DFT results

r2SCAN+rVV10 run on clean GaSb(110) surface, reaction Sn (adatom) + Ga (top layer) → Sn (top layer) + Ga (adatom) (incorporation of an adatom), A = 1.58 nm² per surface cell finished: average Sn adatom–substrate bond length = 3.22 Å, average Sn–host bond length for Sn in the top layer = 2.86 Å